DFT results

When BaSrNF [R3m] is calculated with PBE+SOC (remark: doubtful), the average electron effective mass is 0.68 m₀.